DFT results

Q: What does r²SCAN give for W3MoGeSi7 (space group P4mm)?
A: The cell volume per atom is 13.6 Å3/atom.

Task: estimate the PET-OMAD-S (machine-learned potential) result for K2HgGeSe4 (space group I-42m) (remark: without LO-TO splitting).
Answer: highest phonon wavenumber at q = 0 (without LO–TO splitting) 261 cm^-1

Task: estimate the rVV10 result for Ti2AlN MAX phase (+2% [1-100] uniaxial strain, lateral dimensions fixed).
Answer: electronic density of states near the Fermi level (within about 0.2 eV) 0.490 states/eV per atom

Task: estimate the AM05 result for InGa2AuAs4 (space group Pmm2).
Answer: calculated VBM–CBM gap 0.00 eV

Q: What does r²SCAN give for Rh2Cu3 (space group R-3m)?
A: The direction-averaged ρλ is 9.296 10⁻¹⁶ Ω m², the in-plane ρ0 × λ (⊥ c) is 10.24 10⁻¹⁶ Ω m² and the ρλ figure of merit for c-axis transport is 7.842 10⁻¹⁶ Ω m².

Q: What does GGA-PBEsol give for CsHgBiF6 (space group P3)?
A: The C13 is 43.28 GPa, the C33 is 139.6 GPa, the C44 is 0.91 GPa and the VRH Poisson's ratio is 0.433.

Task: estimate the GGA-PBEsol result for CsLiTeO4 (space group F-43m).
Answer: formation energy -1.44 eV atom⁻¹

Q: What does optB86b-vdW give for B2PAs (space group P-4m2) (+1.5% (100) biaxial strain)?
A: The calculated VBM–CBM gap is 0.94 eV.

Q: What does r²SCAN give for Si3GeS4Se4 (space group P1)?
A: The highest zone-center phonon frequency of the computed cell is 524.9 cm^-1 and the mixing enthalpy with respect to Cc GeSSe and Cc SiSSe is -1.738 meV/atom.

Task: estimate the r2SCAN+SOC result for Hf5ZrO6 (space group P-6) (shear strain of +4.5% between the [1-100] and [0001] directions).
Answer: electronic density of states near the Fermi level (within about 0.4 eV) 0.045 states/eV per atom, strain energy per atom 11.39 meV/atom and shear component of the stress tensor 6.472 GPa

Task: estimate the r²SCAN result for Zn4SnSiO8 (space group F-43m) (remark: doubtful).
Answer: hole conductivity effective mass (directional harmonic mean) 2.371 m₀

Q: What does r²SCAN give for CaPdGaGe (space group R3m)?
A: The resistivity ρ at 300 K is 31.6 uOhm cm.

Q: What does r²SCAN give for NbZn2Ga (space group P4/mmm) (-0.75% [100] uniaxial strain) (remark: without LO-TO splitting)?
A: The highest phonon wavenumber at q = 0 (without LO–TO splitting) is 255 cm^-1.

Q: What does N12 give for Cu2TlGaSe4 (space group I-42m)?
A: The cell volume per atom is 23.5 Å3/atom.

Task: estimate the MACE-MPA-0 (machine-learned potential) result for Ca2SiGeO6 (space group Fm-3m).
Answer: cell volume per atom 10.0 Å3/atom

Q: What does PET-OMat-S (machine-learned potential) give for YZrNi4Al2 (space group P-6m2)?
A: The Voigt–Reuss–Hill shear modulus is 51.90 GPa, the VRH Young's modulus is 135.6 GPa, the C11 is 204.7 GPa, the C12 is 94.66 GPa, the C13 is 72.92 GPa and the C33 is 170.7 GPa.